Simulation summary

Task: estimate the AM05+U result for Cu₃TaSe₃Te in R3m, rhombohedral.
Answer: average electron effective mass 0.98 m_e

Task: estimate the DFT (r2SCAN) result for HgPb₃S₃Se in R3m, rhombohedral.
Answer: average electron effective mass 0.24 m_e

Q: What does DFT (PBEsol) give for BaCaSe₂O₆ in R3̄, rhombohedral?
A: The average electron effective mass is 2.43 m_e.

Q: What does vdW-DF2 give for Ag₂CuTaTe₄ in P4̄2m, tetragonal (remark: doubtful)?
A: The average electron effective mass is 1.09 m_e.

Q: What does DFT (r2SCAN) give for Mg₃AlGaO₆ in R3m, rhombohedral?
A: The average electron effective mass is 0.37 m_e.

Task: estimate the DFT (PBEsol) result for Y₂Si₂Se₇ in C2/m, monoclinic.
Answer: average electron effective mass 0.29 m_e

Q: What does DFT (PBEsol) give for CdZn₇S₅Se₃ in P3m1, trigonal?
A: The average electron effective mass is 0.13 m_e.

Q: What does DFT-LDA give for Be₃Hg₂ZnS₆ in P3m1, trigonal (remark: doubtful: the gap is so narrow that the bands may be inverted)?
A: The average electron effective mass is 0.17 m_e.